formula, case, theory, remark, density of states N(E) averaged over approximately EF ± 0.4 eV [states/eV per atom]
CrCo2Ga Heusler alloy, "Zn(Ga), 1 in 8", r²SCAN, "doubtful: the average over energy may be far from the value at the Fermi level itself, and can even change the other way", 0.893